Compound & Symmetry & Functional & Calculated band gap less the depth of the self-trapped hole's level [eV] \\
\hline
B₂Ba₂CaO₆ & C2/m & derived from HSE06, and from the study of self-trapping (r2SCAN, with the carrier's self-interaction removed) & 3.98 \\
LiO₆SbW & Pna2₁ & derived from HSE06, and from the study of self-trapping (r2SCAN, with the carrier's self-interaction removed) & 1.98 \\
thorium selenite (Th(SeO₃)₂) & P2₁/c & derived from HSE06, and from the study of self-trapping (r2SCAN, with the carrier's self-interaction removed) & 3.66 \\